Computed values

[PBEsol] zinc-blende ZnS (space group F-43m) (remark: doubtful): isotropic average of the lattice thermal conductivity tensor at 300 K = 40.69 W/m·K, average κL at 300 K (isotopically pure) = 47.51 W/m·K; vs experiment: thermal conductivity = 27 W/(m K) (m-ZnS grade)
[PBE+D4] ordered Rb0.5K0.5MgF3 (space group Fm-3m): mixing enthalpy with respect to Pm-3m KMgF3 and Pm-3m RbMgF3 = 2.183 meV/atom